[DFT-HSE06] B on Si's site with added H near the interface of pseudomorphic Si0.75Ge0.25 on Si(001), 3.4 Å into the Si0.75Ge0.25 from interface 1 (remark: one site in one model; not checked against measurements): binding energy with respect to free atomic hydrogen (positive if favorable) for a Fermi level at the Si0.75Ge0.25 valence band edge = 2.01 eV, E_bind(H) (isolated-atom reference, exothermic positive, E_F at midgap of Si0.75Ge0.25) = 1.56 eV, H binding energy relative to the gas-phase atom (positive when bound, electron chemical potential at the Si0.75Ge0.25 CBM) = 1.10 eV
[HSE06+D3(BJ)] O vacancy with added H near the interface of amorphous Al2O3 on monolayer MoS2, at a depth of 1.5 Å in amorphous Al2O3 from interface 1 (remark: one site in one model; includes a wider rearrangement of the stack; a lower structure may be missing; the passivant doesn't stay bonded at the defect; an unsure charge correction; its depth differs with its charge; not checked against measurements): binding energy of H relative to the free atom (positive = bound), Fermi energy at the valence band edge of monolayer MoS2 = 4.26 eV, binding energy (positive if bound) relative to a free H atom, Fermi level at mid-gap of monolayer MoS2 = 3.20 eV